compound & space group & system & theory & result \\
\hline
Hf$_2$TiMoC$_4$ & C2/m, No. 12 & - & DFT (PBEsol) & density of states within about 0.2 eV of the Fermi level 0.340 states/eV per atom \\
Ga$_3$AlP$_3$As & R3m, No. 160 & (11$\bar{2}$0) face, slab thickness = 9.7 Å & SevenNet-0 (machine-learned potential) & surface energy 0.68 J/m² \\